Formula & Symmetry & Functional & net spin moment [Bohr magnetons per atom] \\
\hline
Ni2CaO4 & Pnma, orthorhombic & r²SCAN+U & 0.29 \\